First-principles data

Task: estimate the r2SCAN result for ScTiPd4Al2 (P4/mmm).
Answer: unscreened plasma energy of free electrons 4.43 eV, least unscreened plasma energy over polarisations 4.35 eV, lowest plasmon 12.90 eV, plasmonic quality −ε1/ε2 at 633 nm 0.18, sunlight absorbed by an opaque piece 44 % and daylight through a 10 nm film 36 %

Q: What does r2SCAN give for ordered Zn<sub>2</sub>Zr<sub>0.5</sub>Ti<sub>0.5</sub>O<sub>4</sub> (C2/m)?
A: The bulk modulus is 167 GPa.

Task: estimate the r2SCAN+rVV10 result for MgGa2Te2Se2 (P1).
Answer: elastic constant (C44) 29.8 GPa, elastic constant (C55) 29.7 GPa, elastic constant (C66) 22.8 GPa, elastic constant (C14) -0.7 GPa, elastic constant (C15) -0.9 GPa and elastic constant (C16) -1.2 GPa

Task: estimate the r2SCAN result for Ag2ZnSiSe4 (I-4).
Answer: distance to the next valence band 0.12 eV